Simulation summary

formula	symmetry	case	method	remark	result
Bi2Ge3O9	P63/m	Zn-on-Bi substitution, 1 in 4	PBEsol	doubtful: the moment doesn't fit the electron count, so bands are partly filled on this k-mesh	total spin magnetic moment of the cell 0.777 Bohr magnetons; largest single-site spin moment (m_max) 0.088 Bohr magnetons
PbGe2F6	C2/m	neutral F vacancy defect (site 1 of 2), 36-atom cell	LAK	-	total spin magnetic moment of the cell 1 Bohr magnetons; largest single-site spin moment (m_max) 0.204 Bohr magnetons
Bi2Se2ClI	P3m1	Te-on-I substitution, 1 in 4	SCAN	-	total spin magnetic moment of the cell 1 Bohr magnetons; largest single-site spin moment (m_max) 0.280 Bohr magnetons
SnBa3O	Imma	neutral O vacancy defect, 30-atom cell	r2SCAN+rVV10	doubtful: the moment doesn't fit the electron count, so bands are partly filled on this k-mesh	total spin magnetic moment of the cell 1.025 Bohr magnetons; largest single-site spin moment (m_max) 0.029 Bohr magnetons
zircon-type ZrSiO4	-	Bi-on-Si substitution, 1 in 8	LDA	-	total spin magnetic moment of the cell 0.999 Bohr magnetons; largest single-site spin moment (m_max) 0.162 Bohr magnetons
ScIn2Ga3N6	P3m1	Ge substituting for N (next to 3 Ga and 1 Sc), 1 in 24	PBEsol	doubtful	total spin magnetic moment of the cell 0.122 Bohr magnetons; largest single-site spin moment (m_max) 0.028 Bohr magnetons
Cu2ZrS3	-	neutral Cu-on-S antisite (next to 3 Cu and 1 Zr) in a sheet, 36-atom cell	LDA	doubtful	total spin magnetic moment of the cell 0.000 Bohr magnetons; largest single-site spin moment (m_max) 0.000 Bohr magnetons
Ga10NiCe2	I4/mmm	neutral Ga vacancy defect (site 2 of 4), 26-atom cell	r²SCAN	doubtful	total spin magnetic moment of the cell 2.863 Bohr magnetons
Fr3HCl2	P-3m1	Ba-on-Fr substitution (next to 3 Cl and 3 H), 1 in 12	r²SCAN	-	total spin magnetic moment of the cell 0.999 Bohr magnetons; largest single-site spin moment (m_max) 0.059 Bohr magnetons
TiZnSiO5	Cc	Bi-on-Si substitution, 1 in 4	r2SCAN+D3(BJ)	-	total spin magnetic moment of the cell 1 Bohr magnetons; largest single-site spin moment (m_max) 0.197 Bohr magnetons
CuFeI4	C2	Mn substituting for Fe, 1 in 6	r2SCAN+rVV10	-	total spin magnetic moment of the cell 0.999 Bohr magnetons; largest single-site spin moment (m_max) 4.377 Bohr magnetons
orthorhombic BeSiN2	Pna21	vanadium-on-Si substitution, 1 in 8	PBEsol	-	total spin magnetic moment of the cell 1 Bohr magnetons; largest single-site spin moment (m_max) 0.755 Bohr magnetons
HfLi2Cs2Se4	C222	Sr-on-Cs substitution, 1 in 8	PBEsol	doubtful: the moment doesn't fit the electron count, so bands are partly filled on this k-mesh	total spin magnetic moment of the cell 0.554 Bohr magnetons; largest single-site spin moment (m_max) 0.067 Bohr magnetons
Zn3GeTe2F6	C2	Bi-on-Te substitution, 12.5% Bi	Hartree-Fock	-	total spin magnetic moment of the cell 1 Bohr magnetons; largest single-site spin moment (m_max) 0.411 Bohr magnetons
scheelite-type VScO4	-	Sn-on-vanadium substitution, 1 in 10	PBEsol	-	total spin magnetic moment of the cell 0.974 Bohr magnetons; largest single-site spin moment (m_max) 0.070 Bohr magnetons
Ba3Fe2O5Te	P4/mmm	P substituting for O (site 2 of 2), 1 in 15	r2SCAN+rVV10	not the ground state	total spin magnetic moment of the cell 28.45 Bohr magnetons; largest single-site spin moment (m_max) 3.884 Bohr magnetons